Calculated properties

NiLuLa2O6 [P2_1/c] by r2SCAN (remark: the magnetic order is undecided) -> magnetization M 0.00 μ_B/atom
GaNiLu [P-62m] by r2SCAN -> magnetization M 0.00 μ_B/atom
ScLi2RbF6 [R3m] by r2SCAN -> magnetization M 0.00 μ_B/atom
Pb2CsBr4Cl [I4/mcm] by r²SCAN+rVV10 -> magnetization M 0.00 μ_B/atom